compound & symmetry & case & functional & theoretical band gap [eV] \\
\hline
orthorhombic Na₂MgCl₄ & Pbam & (100) surface plane, 17.2 Å thick & PBEsol+D3 & 4.10 \\